We ran DLPNO-CCSD(T)/CBS//B3LYP-D4 plus ωB97M-V/SMD solvation on Si-H bond scission in SiH(NH2)2-H by HF2⁻ in aqueous solution, as a model of hydrogen-rich nitride or polysilazane (3 further explicit waters, etchant at 1 mol/L, an alternative to the lowest path found, associative path) (remark: this method missed its lab check) and found that its activation free energy at 25 °C (largest rise from the reactants or any earlier minimum) is 106.5 kJ/mol. We ran harmonic transition-state theory on optB88-vdW//rev-vdW-DF2 on the reaction cyclo[C(CH2)CCCHCH(O)]* → cyclo[C(CH)CCCHCH(O)]* + H* on Ir(100) (remark: the same calculation in rev-vdW-DF2 missed its lab check on barriers) and found that its log10(k1/s⁻¹), forward step, T = 200 °C is 4.2, its log10(k1/s⁻¹), forward step, T = 300 °C is 5.8, its log10(k1/s⁻¹), forward step, T = 400 °C is 6.9 and its log10(k_rev/s⁻¹) at 300 °C, per site at unit coverages is 7.6. When perovskite BaTiO3 with 1 Mg for Ti and 1 W for Ti in 8 formula units (lowest arrangement found, stress-free, space group Cm) is calculated with DD-PBE0 on r2SCAN+rVV10 geometries (remark: not checked against measurements), the computed bandgap energy is 3.11 eV. We ran PBE0-D3(BJ)/SMD//B3LYP-D4 with no outer waters on the aqueous conversion of [NbO(C2H3O2)(C2H4O2)(OH)2(H2O)] (distorted octahedral, singlet, ligand bound by 2 carboxyl O, protonated at carboxyl O) to [NbO(C2H3O2)(C2H4O2)(OH)2] (octahedral, singlet, ligand bound by 3 carboxyl O, protonated at carboxyl O) (balanced by liquid water; ligand, in any protonation state: acetate) (remark: not checked against measurements) and found that its standard Gibbs energy change (ΔG°, 25 °C) is 6.6 kJ/mol. When the binding of C6H4O2²⁻ to [Ce(C6H4O2)(H2O)7]⁺ in water to give [Ce(C6H4O2)2(H2O)4]⁻ and 3 H2O (ligand, in any protonation state: catecholate) is calculated with r2SCAN-D4/SMD//B3LYP-D4 with no outer waters (remark: the same calculation in ωB97M-V/SMD missed its lab check; the method's mean absolute error on like measurements is 10.1 log units; Ce's f orbital was held fixed, which can move it by several kJ/mol), the log10 of the stability constant at 25 °C is 17.6. When the (Vac_As–C_As) defect complex in cubic AlAs (charge +2, Cs symmetry, local vibrational mode: the 5th highest of 8, mostly of atoms other than the defect's C, in a phonon gap) is calculated with r2SCAN meta-GGA (remark: its lab check passed, but had no case like this; the structure may be metastable in r2SCAN), the harmonic frequency is 288 1/cm. We ran G0W0@ωB97X-D3(BJ)//ωB97X-D3(BJ) on gaseous RhCp(CO)(CNMe) (name: carbonyl(cyclopentadienyl)(methyl isocyanide)rhodium) (remark: not checked against measurements) and found that its BE of occupied level 1 (levels counted from the highest, degeneracies grouped) is 6.7 eV, its BE of occupied level 2 (levels counted from the highest, degeneracies grouped) is 7.6 eV, its BE of occupied level 3 (levels counted from the highest, degeneracies grouped) is 8.4 eV, its BE of occupied level 4 (levels counted from the highest, degeneracies grouped) is 9.1 eV, its BE of occupied level 5 (levels counted from the highest, degeneracies grouped) is 9.1 eV and its BE of occupied level 6 (levels counted from the highest, degeneracies grouped) is 9.8 eV. When the (Vac_Mg–Sc_Mg) defect complex in rock-salt MgO (charge +2, spin 3/2, about C2v symmetry, nucleus: O with 5 Mg at 2.13 to 2.23 Å, with the most spin, mean of 2 alike) is calculated with HSE06 hybrid DFT, the atomic p spin population ρp (PAW sphere) is 0.605 electrons. We ran r2SCAN meta-GGA on an O atom (bonded to 4 Zn; 3.10 Å from the defect) at interstitial H (charge -1; as a hydroxyl; nearest metals Zn at 2.3 Å, In at 2.4 Å, Zn at 2.5 Å, Zn at 2.6 Å and In at 3.1 Å) in indium zinc oxide (amorphous, 1 In per 2 Zn) (remark: such values missed their lab check; a learned potential made the glass; it may ionize in a larger cell; metals trap two of the electrons, and in HSE06 such forms are almost never as stable as charge +1; includes a lasting rearrangement of the glass) and found that its C_Q (e²qQ/h) of ¹⁷O is -2.68 MHz and its electric-field-gradient (EFG) asymmetry η is 0.24. We ran HISS on one N atom replacing one O atom in amorphous Ga-Zn oxide (Ga:Zn atomic ratio 5:1) (remark: a learned potential made the glass; not checked against measurements, and a related check on crystals missed; the sites that gave a value needn't be typical) and found that its standard deviation σ of the site-resolved reaction energies for filling oxygen vacancies of charge +2 from ½N2 to give defects of charge -1 with the Fermi level at the bottom of the conduction band is 0.84 eV. We ran HSEsol on the (Cu_i–Sn_Si) defect complex in quartz (SiO2) [P3221] (in its lowest form at each charge) (remark: the supercell may bias an open shell's anisotropy; not checked against measurements) and found that its algebraically smallest eigenvalue of Pij, the elastic dipole tensor, in the +2 charge state with EF at the valence-band edge (positive if the crystal expands) is -3.4 eV, its P2 (principal elastic dipole components ordered P1 ≤ P2 ≤ P3, positive = expansive), q = +2, EF = E_VBM is -0.3 eV and its most positive principal value of the elastic dipole tensor for charge state +2, Fermi level pinned at the VBM (positive for an expansive defect) is 8.5 eV. When a Si dangling bond (backed by three Si, a centre of the Pb family) with added Br near the interface of interface between SiO2 and Si(001) in model 3 (0.9 Å into the Si from interface 1) is calculated with HSE06 hybrid DFT (remark: one site in one model; shallow levels aren't counted; a lower structure may be missing), the stable charge state throughout the Si band gap is 0.00 e.